{"formula": "Au3Sn2Bi2", "sg": "C2/m, #12", "xc": "r2SCAN+rVV10", "absorption cross section per unit volume of a small sphere in water from 400 to 700 nm [μm²/μm³]": 12, "absorption cross section per unit volume of a small sphere in water from 700 to 1350 nm [μm²/μm³]": 2.6}
{"formula": "Y3Pd7As4", "sg": "C2/m, #12", "xc": "r2SCAN", "absorption cross section per unit volume of a small sphere in water from 400 to 700 nm [μm²/μm³]": 15, "absorption cross section per unit volume of a small sphere in water from 700 to 1350 nm [μm²/μm³]": 6.9}
{"formula": "La8CuZn2", "sg": "C2/m, #12", "xc": "r2SCAN", "absorption cross section per unit volume of a small sphere in water from 400 to 700 nm [μm²/μm³]": 16, "absorption cross section per unit volume of a small sphere in water from 700 to 1350 nm [μm²/μm³]": 3.5}
{"formula": "Th2BeC2", "sg": "I4/mmm, #139", "xc": "r2SCAN", "absorption cross section per unit volume of a small sphere in water from 400 to 700 nm [μm²/μm³]": 21, "absorption cross section per unit volume of a small sphere in water from 700 to 1350 nm [μm²/μm³]": 11}
{"formula": "MgRh2Ga2", "sg": "P4/mbm, #127", "xc": "r2SCAN", "absorption cross section per unit volume of a small sphere in water from 400 to 700 nm [μm²/μm³]": 21, "absorption cross section per unit volume of a small sphere in water from 700 to 1350 nm [μm²/μm³]": 7.3}
{"formula": "Y2Zn3Ga5", "sg": "Ibam", "xc": "r2SCAN", "absorption cross section per unit volume of a small sphere in water from 400 to 700 nm [μm²/μm³]": 11, "absorption cross section per unit volume of a small sphere in water from 700 to 1350 nm [μm²/μm³]": 3.9}
{"formula": "La4CuAu3", "sg": "Pmm2", "xc": "r2SCAN", "absorption cross section per unit volume of a small sphere in water from 400 to 700 nm [μm²/μm³]": 30, "absorption cross section per unit volume of a small sphere in water from 700 to 1350 nm [μm²/μm³]": 5.5}
{"formula": "MgTiCu4Zn2", "sg": "P4/mmm, #123", "xc": "r2SCAN", "absorption cross section per unit volume of a small sphere in water from 400 to 700 nm [μm²/μm³]": 13, "absorption cross section per unit volume of a small sphere in water from 700 to 1350 nm [μm²/μm³]": 6.1}
{"formula": "La4PdAgAu2", "sg": "R-3m", "xc": "r2SCAN", "absorption cross section per unit volume of a small sphere in water from 400 to 700 nm [μm²/μm³]": 25, "absorption cross section per unit volume of a small sphere in water from 700 to 1350 nm [μm²/μm³]": 8.5}
{"formula": "Ca2Rh4AgSb3", "sg": "P-4m2, #115", "xc": "r2SCAN", "absorption cross section per unit volume of a small sphere in water from 400 to 700 nm [μm²/μm³]": 23, "absorption cross section per unit volume of a small sphere in water from 700 to 1350 nm [μm²/μm³]": 6.2}
{"formula": "Ca4Ni3(CN)2C", "sg": "C2/m, #12", "xc": "r2SCAN", "absorption cross section per unit volume of a small sphere in water from 400 to 700 nm [μm²/μm³]": 23, "absorption cross section per unit volume of a small sphere in water from 700 to 1350 nm [μm²/μm³]": 5.7}
{"formula": "Mg2Au4ZnAl", "sg": "R-3m, #166", "xc": "r2SCAN", "absorption cross section per unit volume of a small sphere in water from 400 to 700 nm [μm²/μm³]": 8.1, "absorption cross section per unit volume of a small sphere in water from 700 to 1350 nm [μm²/μm³]": 3.0}